Calculated properties

CuK2Sb [Cmcm, orthorhombic] | DFT (r2SCAN) | a-axis lattice constant 10.53 angstrom | lattice parameter b 7.926 angstrom | lattice constant c 6.231 angstrom
Ga2Pd2SrBa [P-3m1, trigonal], neutral interstitial Ba, calculated in a cell of 24 atoms | r2SCAN+SOC | DOS within ~0.4 eV of EF 0.611 states/eV per atom
Ni5Pu [P6/mmm, hexagonal], Co-for-Ni substitution (6-fold site), 1 out of 30 | DFT-PBEsol (remark: doubtful) | substitution energy E_sub 0.13 eV
Nb12Mo3W [I4/mmm] | SOGGA | DOS within ~0.4 eV of EF 1.082 states/eV per atom | mixing enthalpy with respect to P4/mmm Nb3Mo and P4/mmm Nb3W -0.339 meV/atom
Ag2ZnIn2S5 [Cm], (010) surface, 4.0 Å film | hybrid DFT (HSE06) | computed bandgap 2.43 eV
Ag2TeI6 [P-31m, trigonal] | rVV10 | cell volume per atom 36.4 Å³/atom
NiScLaS3 [P21/m, monoclinic], P-for-S substitution (4-fold site), 1 out of 12 | hybrid DFT (HSE06) | substitution energy E_sub 0.80 eV
TiTaAl4 [Cmcm], (010) surface, 12.2 Å film | DFT (r2SCAN) (remark: doubtful) | DOS within ~0.2 eV of EF 0.387 states/eV per atom
Zr3O4 [Fmmm, orthorhombic] | v2-sregTM | optical reflectivity at a wavelength of 589 nm 73.18 % | index of refraction at 589 nm 1.382 | 589 nm extinction coefficient 3.865 | index of refraction at 193 nm 2.040 | 193 nm extinction coefficient 0.597
ZnCd4S4Te [Imm2, orthorhombic], (010) surface, 8.3-Å-thick slab | DFT-PBEsol | computed bandgap 0.94 eV
Zn2Cd2Mg2Se5S [C2, monoclinic] | DFT (LDA) | cell volume per atom 24.5 Å³/atom
Sn3Sc4 [I-43d, cubic], neutral interstitial Sc, calculated in a cell of 28 atoms | DFT-PBEsol | DOS within ~0.4 eV of EF 0.767 states/eV per atom
Ti7CN6 [C2/m, monoclinic], neutral Ti vacancy (site 3 of 4), calculated in a cell of 42 atoms | hybrid DFT (HSE06) | DOS within ~0.4 eV of EF 0.247 states/eV per atom
GaPd2Mn [I4/mmm, tetragonal] | DFT-PBEsol | DOS within ~0.4 eV of EF 0.413 states/eV per atom | near-EF spin polarization -22.40 % | max. atomic spin moment ms 3.737 μB
Pd7PtGe4Si4 [Fmm2], middle pair | DFT (r2SCAN) | DOS within ~0.4 eV of EF 0.247 states/eV per atom | energy of the pair relative to the two isolated defects 0.010 eV
Y3PdCu2 [P4/mmm], (101) surface, 9.8 Å film | SCAN+rVV10 | computed bandgap 0.00 eV
Cu2AuRh [P4/mmm, tetragonal], (110) surface, 5.8-Å-thick slab | DFT (r2SCAN) | surface formation energy 1.71 J m⁻²
ZnPt5Co4 [P4/mmm, tetragonal] | MACE-MPA-0 (machine-learned potential) | formation enthalpy -0.17 eV/atom
GaPd5Mg [P4/mmm, tetragonal], neutral Mg on the Pd site (12-fold site), 28-atom supercell, elemental reference states | DFT-PBEsol | energy of formation -1.34 eV
tantalum tetratelluride [C2/c, monoclinic], Ga-for-Ta substitution, 1 out of 6 | DFT-PBEsol | substitution energy E_sub 1.87 eV
CuBS2 [I-42d, tetragonal], Sn-for-B substitution, 1 out of 8 | DFT (r2SCAN) | net spin magnetisation per cell 1 μB | max. atomic spin moment ms 0.191 μB
InNiRh2B [P4/mmm, tetragonal] | HSE03 | computed bandgap 0.00 eV
Zr3O [R-3c], Cl substituting for O, 1 in 8 | hybrid DFT (HSE06) (remark: doubtful: it includes the strain energy of another functional's geometry) | substitution energy E_sub 4.78 eV
CoN2O2I [Pnma, orthorhombic], C-for-N substitution (site 1 of 2), 1 out of 16 | r2SCAN+D3(BJ) | substitution energy E_sub -0.95 eV
lutetium polonide [Fm-3m, cubic], Zr-for-Lu substitution, 1 out of 16 | DFT (r2SCAN) | DOS within ~0.4 eV of EF 0.698 states/eV per atom
Pd12Hf2TiSc [I4/mmm, tetragonal] | DFT-PBEsol | cell volume per atom 15.1 Å³/atom
Sn2Al3CoY3 [P-62m, hexagonal] | MACE-MPA-0 (machine-learned potential) | GH 48.32 GPa | VRH Young's modulus 120.3 GPa | single-crystal elastic constant C11 117.3 GPa | single-crystal elastic constant C12 50.45 GPa | single-crystal elastic constant C13 54.51 GPa | single-crystal elastic constant C33 162.9 GPa
V6AsP [Pm-3, cubic] | optB88-vdW | computed bandgap 0.00 eV
CdZn3Se4 [Pmm2], neutral Zn vacancy (site 1 of 2), 32-atom cell, from the pure elements | DFT (r2SCAN) | energy of formation 3.72 eV
Ni8Pt [I4/mmm, tetragonal] | DFT-PBEsol | formation enthalpy -0.02 eV/atom
Ga3La [C2/m, monoclinic] | DFT (r2SCAN) | cell volume per atom 21.5 Å³/atom
Ba2SrAg6 [P6/mmm], Pb substituting for Ag, 16.7% Pb | DFT (r2SCAN) | DOS within ~0.4 eV of EF 0.549 states/eV per atom